Calculated properties

formula, system, functional, remark, reaction energy (each species adsorbed separately) [eV]
"loss of one H atom from adsorbed CH₃CH₂OH to the Ru(0001) surface, leaving CH₃CH₂O* and H*, at an oxygen precoverage of 9.8 atoms per nm²", 1.02 nm² cell, RPBE//rev-vdW-DF2, not checked against measurements, 0.57
the reaction H2O* + I* → HI* + OH* on Si-terminated HfSi(210) (axes b < c < a), -, optB88-vdW//rev-vdW-DF2, not checked against measurements, 0.75